First-principles data

bare W(110) slab, Cl atom (bonded to Ta, and to W of the surface; one of 2 alike) of intact adsorbed TaCl5, surface coverage 0.88 nm⁻² / PBEsol ΔSCF on r²SCAN+rVV10 geometries (remark: not checked against measurements; partly dissociated, with a bond stretched by over 18%; at best metastable, as a reacted form is lower) / ΔE_B(Cl 2p3/2) + Φ(adsorbate-free surface), relative to the average over 5 Cl bonded to Ta in gaseous TaCl5 -1.77 eV
wurtzite GaN in P63mc, Ca on Ga's site next to Sc on Ga's site, charge 0, spin 1/2, about C1 symmetry, nucleus: Sc with 4 N at 2.01 to 2.08 Å, part of the defect, 4.9 Å from the atom with the most spin / HSE (remark: not checked against measurements) / nuclear quadrupole coupling constant of ⁴⁵Sc 8.92 MHz / EFG asymmetry parameter η 0.78